Computed values

HSE06-D3(BJ)//r²SCAN+rVV10 with a CCSD(T) cluster correction predicts that the etch step (*O)Si(CH3)3 + HF(g) + H2O(g) → *OH + H2O(g) + SiF(CH3)3(g) (HF breaking the last Si-O back bond, with H2O as the proton's relay) on α-cristobalite SiO2(101) with 4.9 single silanols per nm² (1.63 nm² cell) (remark: r2SCAN+rVV10 missed its lab check on barriers) has an activation barrier relative to the adsorbed reactants of 1.79 eV, a barrier height relative to the separated reactants of 0.45 eV and a transition-state energy relative to the adsorbed products of 1.57 eV.